{"formula": "C1 Co2 Ge1 Np1", "sg": "No. 63", "xc": "r2SCAN", "n(Np 6d) per atom summed over filled states": 2.6, "n(Np 5f) per atom summed over filled states": 4.0, "mean energy of the filled neptunium 5f states measured from the Fermi level [eV]": -0.92, "n(Co 3d) per atom summed over filled states": 7.8, "mean energy of the filled cobalt 3d states measured from the Fermi level [eV]": -2.14, "n(Ge 4s) per atom summed over filled states": 1.3}
{"formula": "Ru1 Y3", "sg": "No. 62", "xc": "r2SCAN", "n(Y 4d) per atom summed over filled states": 2.0, "mean energy of the filled yttrium 4d states measured from the Fermi level [eV]": -1.61, "n(Ru 4d) per atom summed over filled states": 7.6, "mean energy of the filled ruthenium 4d states measured from the Fermi level [eV]": -2.06}